Calculated properties

Q: What does DFT-PBEsol give for hcp Y (pressurized to 1 GPa)?
A: The incompressibility is 45 GPa.
In experiments on Y (P63/mmc) at ambient pressure, the bulk modulus is 41 GPa (293 K, adiabatic).

Q: What does DFT-PBEsol give for Li4IBr3 (Pm-3m)?
A: The orientationally averaged electronic relative permittivity εr,∞ is 3.752, the mean long-wavelength refractive index is 1.937 and the birefringence Δn (ne − no) is 0.000.